Simulation summary

ScNi2Zn (space group P4/mmm), neutral Sc vacancy, 32-atom cell, from the pure elements | r2SCAN | formation energy E$_f$: 3.38 eV
TiCo$_6$Al$_5$ (space group #65), neutral antisite aluminum on the cobalt sublattice (AlCo) (next to 7 Al and 1 Ti), supercell of 36 atoms | r2SCAN | DOS spin polarization near E$_F$: 36.71 % | total magnetic moment per cell: 6.98 Bohr magnetons | largest local magnetic moment (spin contribution): 0.669 Bohr magnetons
La$_3$Pd$_2$Sn$_4$ (space group #12) | OFR2 | D(E) averaged from about 0.2 eV below to about 0.2 eV above E$_F$: 0.542 states/eV per atom
Au$_3$Ag$_7$ (space group #12), (100) surface, slab thickness = 7.9 Å | r2SCAN | workfunction: 4.28 eV
MgLaCuGa (space group F-43m), In substituting for Mg, 1 in 8 | HSE06 | D(E) averaged from about 0.4 eV below to about 0.4 eV above E$_F$: 0.368 states/eV per atom
barium cobalt rhenium oxide (Ba₂CoReO₆) (space group Fm3̄m, #225), Nb_Re, 1 out of 4 | BEEF-vdW (remark: not the ground state) | total magnetic moment per cell: 10 Bohr magnetons | largest local magnetic moment (spin contribution): 2.509 Bohr magnetons
pseudobrookite-type aluminum titanate, aluminum-site indium (InAl), substituted fraction x = 1/12 | BEEF-vdW | calculated widest DOS gap near the Fermi level E$_F$: 3.144 eV | calculated E$_{gap}$ (HOMO-LUMO): 3.144 eV
Ga6AlAsSb6 (space group R3m), neutral Ga vacancy (site 6 of 6), 42-atom cell | HSE06 | D(E) averaged from about 0.4 eV below to about 0.4 eV above E$_F$: 0.159 states/eV per atom
TaNb$_2$WSe$_8$ (space group #44) | r2SCAN+D3(BJ) (remark: doubtful: the cell's symmetry or starting geometry may have kept it from a lower structure) | D(E) averaged from about 0.4 eV below to about 0.4 eV above E$_F$: 0.566 states/eV per atom
Rb$_2$CrF$_5$ (space group #123), neutral fluorine-site vacancy (VF) (5-fold site), 32-atom cell, μ$_i$ = μ$_i$(pure element) | HSE06 (remark: doubtful: it includes the strain energy of another functional's geometry) | formation energy E$_f$: 4.93 eV
CdHg2SeTe2 (space group Imm2) | HISS+SOC | calculated E$_{gap}$: 0.28 eV
Hf$_2$S$_3$Te (space group #6), two-dimensional structure, 1 monolayer | rev-vdW-DF2 (remark: doubtful) | workfunction: 5.05 eV
Pt$_2$CuZn (space group #166), (11$\bar{2}$0) surface, slab thickness = 8.3 Å | PBEsol | specific surface energy: 1.96 J/m^2
Ba2SrSnTe4 (space group Amm2) | PET-OMAD-S (machine-learned potential) | transverse sound velocity v$_t$ of the polycrystalline aggregate: 1.727 km/s | θ$_D$ from the mean sound velocity: 169.7 K
Ti$_5$TaAl$_2$C$_4$ (space group #164), neutral tantalum-site vacancy (VTa), supercell of 48 atoms | AM05 | D(E) averaged from about 0.4 eV below to about 0.4 eV above E$_F$: 0.304 states/eV per atom
Mg$_4$ZrAg$_5$ (space group #123), (110) surface, slab thickness = 8.9 Å | r2SCAN | average nearest-neighbor distance: 2.824 Å | film thickness (nucleus to nucleus): 7.170 Å | closest atom–atom distance: 2.773 Å
Rh$_4$Pd, film, in (001) orientation,, ~14 Å thick ({110} of the parent cubic lattice), outermost Rh replaced by Ir | HISS | workfunction: 5.14 eV
CaFeNiSi$_2$ (space group #119), iron-site molybdenum (MoFe), substituted fraction x = 1/5 | PBEsol | substitutional energy: 0.83 eV
Sc$_2$AsSb (space group #194), neutral antimony-site vacancy (VSb), supercell of 32 atoms | r2SCAN | D(E) averaged from about 0.4 eV below to about 0.4 eV above E$_F$: 0.367 states/eV per atom
AuAg$_{15}$In$_4$ (space group #123) | PBEsol | D(E) averaged from about 0.4 eV below to about 0.4 eV above E$_F$: 0.297 states/eV per atom
Ta4CoSi (space group I422), (100) surface, 9.2 Å film | r2SCAN | D(E) averaged from about 0.2 eV below to about 0.2 eV above E$_F$: 0.784 states/eV per atom
Hf2TaGe6 (space group C222), (001) surface, 20.7 Å film | PET-OMAD-S (machine-learned potential) | specific surface energy: 1.61 J/m^2
Ni$_2$AlP (space group #14), (010) surface, slab thickness = 10.9 Å | r2SCAN | specific surface energy: 1.55 J/m^2
Sc$_3$CoAl$_5$ (space group #38), cobalt-site iridium (IrCo), substituted fraction x = 1/4 | r2SCAN | unit-cell parameter a: 4.248 Å | lattice parameter b: 11.85 Å | c lattice constant: 6.343 Å | avg. dopant–NN distance (6 neighbors): 2.509 Å | volumetric strain based on volume per atom: 0.927 %